Simulation summary

formula & space group & system & theory & remark & result \\
\hline
Ag cluster with 2 atoms on Al(111) & - & lowest-energy 2D structure, lying flat & r²SCAN+rVV10 & - & shortest Ag-Ag distance in the cluster 2.77 Å; minimum distance to surface Al atoms 2.60 Å; total Hirshfeld spin moment of the cluster 0.0 μB; metal–support adhesion energy of the whole cluster, with the free cluster held in its adsorbed shape (positive if bound) 3.49 eV \\
BuSH adsorbed on α-cristobalite SiO2(101) with 4.9 single silanols per nm² & - & coverage 0.61 per nm², intact & r²SCAN+rVV10 & - & deformation energy of the surface 0.16 eV; adsorbate contribution to the deformation energy 0.05 eV; adsorbate-surface interaction energy E$_{int}$ at the adsorbed geometry -0.93 eV; adsorption energy contribution from nonlocal vdW correlation -0.34 eV \\
Sb substituting for Si at the coincidence interface of tetragonal MoSi2(110) with Si-terminated 3C-SiC(111) & - & preferred site, area per solute 0.71 nm², surface cell ratio 4:9, relative rotation 0.1°, residual SiC strain -2% / -2.3% & r2SCAN & an idealized interface, with no sites tried inside the SiC & smallest Sb-Si spacing around the Sb solute 2.47 Å; smallest Sb-Mo spacing around the Sb solute 2.66 Å; smallest Sb-C spacing around the Sb solute 3.33 Å; Bader charge of the Sb solute -0.21 e; Hirshfeld-projected local moment on the Sb impurity atom 0.00 μB; atomic volume of the Sb solute (Voronoi) 15.9 Å3 \\
Mo-doped SnO$_2$ (P42/mnm, 6.25% of Sn sites substituted, 1.7×10²¹ cm⁻³) & - & periodically doped with neutral impurities, r2SCAN cell parameters from before doping, excluding SOC & r2SCAN & not checked against measurements; dopant states pin the Fermi level, so the carrier count is an estimate & mean energy of the lowest majority-spin Mo d level in the conduction band (above the valence band edge) 2.17 eV; bottom of the lowest majority-spin Mo d level in the conduction band (above the valence band edge) 2.13 eV; top of the lowest majority-spin Mo d level in the conduction band (above the valence band edge) 2.21 eV; occupancy of the lowest majority-spin Mo d level in the conduction band 98 %; share on Mo of the lowest majority-spin Mo d level in the conduction band 71 % \\
ScCu2 & I4/mmm & - & r²SCAN + Boltzmann transport & this method missed its lab check & phonon-limited electrical resistivity along a at 373 K 15.2 μΩ cm; electron-phonon resistivity at 373 K along [001] 18.6 μΩ cm; direction-averaged phonon-limited resistivity at 373 K 16.2 μΩ cm \\
amorphous multicomponent oxide with In, Ga and Zn cations in a mole ratio of 2:1:1 & - & O atom (bonded to 3 In and 1 Zn at 2.04 to 2.16 Å), quenched sample no. 2, free of defects & LAK on r²SCAN geometries & such values missed their lab check; a learned potential made the glass & nuclear quadrupole coupling constant C_Q of ¹⁷O -3.15 MHz \\
regular Si-O bond near the interface of HfO2/SiO2 on Si(001) & - & 1.7 Å into the amorphous SiO2 from interface 1, the upper (001) face of Si against SiO2, total charge 0, reaction: among the atoms of Si-O + H2, a step that breaks Hf-H and H-H and forms O-H and Si-H & RPBE & one path at one site in one model; not checked against measurements & reaction energy 2.00 eV \\
reaction Ti(cyclo[CCHCHCHCH])* → Ti* + cyclo[CCHCHCHCH]* on Si-terminated C54-TiSi2(111) & - & - & rev-vdW-DF2 & - & TS Ti···C distance (bond cleavage) 3.35 Å; imaginary frequency of the transition state (magnitude, rigid slab) 29 cm⁻¹; total net Bader charge of the adsorbed species in the TS geometry -0.03 e; E$_{ZPE}$(TS) − E$_{ZPE}$(IS) -0.07 eV \\
ferroelectric lithium metaniobate & - & substitutional Na on the Li site (NaLi) & G0W0 from r²SCAN + r²SCAN relaxation energies & the carriers may be the host's own; a charge may not be stable; the host's gap is unsure; the carriers probably lie mostly on the host's atoms; not converged with the cell's size; not checked against measurements & (4+/3+) thermodynamic transition level above the valence band edge 1.16 eV \\
reaction Cu(Me-amd)* → Cu(CH3NC(CH3)NCH2)* + H* on Al-terminated θ-CuAl2(001) & - & Me-amd: N,N'-dimethylacetamidinate & harmonic transition-state theory on r²SCAN+rVV10//rev-vdW-DF2 & the same calculation in rev-vdW-DF2 missed its lab check on barriers; the surface itself rearranges & 200 °C forward rate constant, log10(k/s⁻¹) 6.8; 300 °C forward rate constant, log10(k/s⁻¹) 7.5; 400 °C forward rate constant, log10(k/s⁻¹) 8.0; common logarithm of the rate constant of the back reaction in s⁻¹ per site, at 300 °C and unit coverages 8.8; log₁₀ of the surface reaction probability per collision from the gas phase at 300 °C 0.0 \\
Pca2_1 ZrO$_2$ (001) slab in vacuum (6 cation layers) & - & in-plane lattice biaxially strained by -3%, c is the polar axis, negative face decorated with H⁺ and positive face with OH⁻, each at 1 per 25 Å² & r²SCAN+rVV10 & not checked against measurements & average bond length in cation layer 1 from the positive polar surface 2.082 Å; average bond length in cation layer 2 from the positive polar surface 2.126 Å; average bond length in cation layer 3 from the positive polar surface 2.124 Å; average bond length in cation layer 4 from the positive polar surface 2.124 Å; average bond length in cation layer 5 from the positive polar surface 2.123 Å; average bond length in cation layer 6 from the positive polar surface 2.091 Å \\
loss of O⁻ from TeO(OH) on gas-phase electron attachment to leave neutral Te(OH) & - & - & CCSD(T)//ωB97X-D3(BJ) & not checked against measurements & thermochemical onset at 0 K 2.46 eV \\
Ni$_2$Si (dinickel silicide) & Pnma & stoichiometric compound & r²SCAN + transition-state theory with r²SCAN vibrations & this method missed its lab check on diffusion in compounds; a lower path may exist & diffusion activation energy Q of Si along [010] for net transport, not tracer diffusion, at 300 °C 2.84 eV; log10 of the mass-transport (non-tracer) diffusion coefficient of Si along the b axis in cm²/s at 100 °C -40.6; log10 of the mass-transport (non-tracer) diffusion coefficient of Si along the b axis in cm²/s at 300 °C -27.2; log10 of the mass-transport (non-tracer) diffusion coefficient of Si along the b axis in cm²/s at 400 °C -23.5; pre-exponential D$_0$ for net mass transport of Si along [010], non-tracer 0.006 cm²/s; ΔV* for Si diffusion ∥ b (net transport, not tracer) 1.30 atomic volumes \\
InGaZnO$_4$ (indium gallium zinc oxide) & P2/m & Zn antisite on the Ga site (ZnGa), cation-ordered structure, total magnetic moment 2 μB for q = +1 and 1 μB for q = 0, metastable configuration at q = +1 & DD-r²SCAN & from an extrapolated curve; such values missed their lab check & reorganization energy in charge state +1, from the optimized geometry of charge state 0 0.81 eV; S (q = +1, from the q = 0 geometry) 26 \\
amorphous In-Ga-Zn oxide (In:Ga:Zn = 3:1:2) & - & Zn atom (bonded to 4 O at 1.90 to 2.02 Å), defect-free, quenched sample 6 & LAK on r²SCAN geometries & such values missed their lab check; a learned potential made the glass & nuclear quadrupole coupling constant C_Q of ⁶⁷Zn -20.2 MHz \\
cleavage of the germanium–hydrogen bond by aqueous F⁻ in germanium modeled as a Ge(GeH$_3$)F$_2$–H cluster & - & 1 M etchant, 3 more waters treated explicitly, associative channel & B3LYP-D4/C-PCM & this method missed its lab check; ωB97M-V's barriers for Ge and SiGe are far above those from measured etch rates & Gibbs free energy increase at 25 °C between the two points that define the ωB97M-V barrier 154.6 kJ/mol \\
amorphous In-Ga-Zn oxide (In:Ga:Zn = 5:1:3) & - & hydroxyl's O at interstitial H (charge +1) & r²SCAN with half a core hole & such values missed their lab check; a learned potential made the glass; some sites aren't minima in HSE06; some sites include a lasting rearrangement of the glass & O K-edge absorption centroid shift relative to the same atom without the defect, averaged over 16 sites 1.43 eV; O K-edge absorption centroid shift relative to the same atom without the defect, minimum over 16 sites 0.78 eV; O K-edge absorption centroid shift relative to the same atom without the defect, maximum over 16 sites 1.79 eV; O K-edge XAS centroid shift std. dev. (1σ, 16 sites) 0.24 eV; O K-edge absorption centroid shift relative to the same atom without the defect, averaged over the 6 sites coordinated by 2 In and 1 Zn 1.26 eV; shift of the centroid of the O K-edge absorption (relative to the same atom without the defect, mean over the 5 sites where it's bonded to 3 In) 1.54 eV \\
magnesium cadmium telluride Mg$_3$CdTe$_4$ & P$\bar{4}$3m & substitutional Mn on the Cd site (MnCd), ordered structure, atoms exchanged with the bulk elements & r²SCAN+rVV10 with HSE06 band edges & not checked against measurements & formation energy ΔE$_f$ with the Fermi level at the center of the bandgap -0.12 eV; most stable charge state with the Fermi level at midgap 0.00 e \\
antiperovskite Y3TlC & Pm-3m & r2SCAN structure & PBEsol + Boltzmann transport with a constant mean free path & not checked against measurements; its Fermi surface is small, so slight doping could change this greatly & three-axis average of the transverse orbital MR at a field-mean free path product of 100 T nm 8.2 %; three-axis average of the transverse orbital MR at a field-mean free path product of 1000 T nm 200 %; orbital Δρ$_∥$/ρ$_0$ averaged over three axes at Bℓ = 100 T·nm 1.0 %; orbital Δρ$_∥$/ρ$_0$ averaged over three axes at Bℓ = 1000 T·nm 5.8 % \\
CCHOH_ads on ruthenium (0001) & - & - & rev-vdW-DF2 & - & minimum adsorbate–surface C–Ru distance 2.01 Å; C–C bond distance in the adsorbate 1.40 Å; d_C–H of the adsorbed species 1.09 Å; d_C–O of the adsorbed species 1.35 Å; d_O–H of the adsorbed species 0.99 Å \\
the reaction MoF5* → MoF4* + F* on Mo(110) & - & - & r²SCAN+rVV10//rev-vdW-DF2 & this method puts whole depositions too far uphill & reaction energy at infinite separation of the adsorbed species -0.60 eV \\
Pt-Al compound PtAl & P2$_1$3 & isolated [110] nanowire with a diameter of 0.8 nm, made, 24 atoms/cell, cell formula Al$_{12}$Pt$_{12}$ & PBEsol on rescaled r²SCAN geometries & not checked against measurements & excess energy with respect to bulk at 0 K 0.938 eV/atom; excess energy normalized by the nominal surface area at 0 K 2.08 J/m² \\
reactant complex (RC) for the ligand-exchange reaction Rh(CH$_2$CHCH$_2$)$_3$ + AlH$_3$ → RhH(CH$_2$CHCH$_2$)$_2$ + AlH$_2$(CH$_2$CHCH$_2$) in the gas phase & - & spin multiplicity 1 & ωB97X-D3(BJ) & - & entropy change from the isolated reactants at 298 K and 1 bar -175.3 J/(mol K); d(Rh–Al) of the additional bond between the reactants 2.70 Å; Rh-Al MBO (additional reactant–reactant bond) 0.32; sum of Hirshfeld atomic charges Σq over the fragment from reactant 1 0.40 e \\
antiparallel bilayer of PtS2 on H-MoTe2 in AbA CbA stacking & - & registry given bottom first, anions in caps, strained to a shared lattice constant a & r²SCAN+rVV10 & not checked against measurements & K-point valence band edge referenced to the upper vacuum level -5.376 eV; VBM weight on layer 1 from the bottom 99 %; VBM weight on layer 2 from the bottom 1 %; E$_C$ − E$_{vac}$ (vacuum above, CBM at k = Γ + 0.50(M − Γ)) -4.646 eV; contribution of layer 1 from the bottom to the conduction band minimum 10 %; contribution of layer 2 from the bottom to the conduction band minimum 90 % \\